[DFT-PBE] LiSbS2 in R-3m, #166: net moment = 0.00 μB/atom
[DFT-r2SCAN] L12 LuPt3 in Pm-3m, #221: density = 18.98 g/cm³, energy above competing phases = -173 meV/atom, cohesive energy = 6.46 eV/atom, states at Fermi level = 0.74 per eV per atom
[r2SCAN+rVV10] Tl2(C3H6)(B12H12) in P3, #143: volume = 11.6 Å³/atom
[r2SCAN+D4] LiAu2PS4 in I222, #23: volume = 20.8 Å³/atom
[DFT-r2SCAN] Li2IrAu in Imm2: volume = 14.2 Å³/atom
[DFT-r2SCAN] LiCuCl2 in R-3m: net moment = 0.00 μB/atom
[DFT-r2SCAN] K2Nb2Si3O12 in C2/c, #15: theoretical least direct gap = 3.72 eV
[DFT-r2SCAN] Sc2TiN3 in Immm: volume = 10.6 Å³/atom
[DFT-PBE] Th2SbN2 in I4/mmm, #139: density = 8.92 g/cm³, energy above competing phases = -176 meV/atom, cohesive energy = 6.68 eV/atom, states at Fermi level = 0.18 per eV per atom; vs lab value: density = 9.17 g/cm³ (U2N2Sb type, X-ray density)
[optB86b-vdW] Cu2O in Pn-3m, #224: energy of formation = -0.47 eV/atom; vs lab value: formation enthalpy = -0.5825 eV/atom (cubic)
[Boltzmann equation in PET-OMAD (on a structure that the potential relaxed and DFT didn't)] PtGeS in P2_13, #198, temperature: 300: mean lattice thermal conductivity at 300 K by the Boltzmann equation in a learned potential = 26.20 W/(m K), lattice thermal conductivity in its best direction at 300 K by the Boltzmann equation in a learned potential = 26.20 W/(m K), lattice thermal conductivity in its worst direction at 300 K by the Boltzmann equation in a learned potential = 26.2 W/(m K), ratio of the best direction's lattice thermal conductivity to the worst's at 300 K by the Boltzmann equation in a learned potential = 1.00, mean lattice thermal conductivity with one isotope of each element at 300 K by the Boltzmann equation in a learned potential = 27.10 W/(m K), mean width of the phonons, as a share of their frequency, at 300 K by the Boltzmann equation in a learned potential = 0.4 %
[PBEsol, Reuss's bound at 300 K] LiNi2Ga3 in P-3m1: Reuss bulk modulus at 300 K by PBEsol = 114 GPa
[DFT-r2SCAN] Tm3ScNi8Sn4 in Pmm2, #25 (remark: 4f moments left out): net moment = 0.00 μB/atom
[r2SCAN+rVV10] Fe3CrO4(OH)4 in R3m: net moment = 0.12 μB/atom
[DFT-PBEsol] OsGa2Sn in P4_2/mnm, #136: lowest plasma frequency of any direction = 0.79 eV, highest plasma frequency of any direction = 1.29 eV, root-mean-square Fermi velocity = 1.91 10⁵ m/s, resistivity times mean free path = 105.9 10⁻¹⁶ Ω m², resistivity times mean free path, along the best axis = 66.1 10⁻¹⁶ Ω m², resistivity times mean free path, along the worst axis = 151.6 10⁻¹⁶ Ω m²
[DFT-r2SCAN] UO2(SO4) in P4_122, #91: net moment = 0.00 μB/atom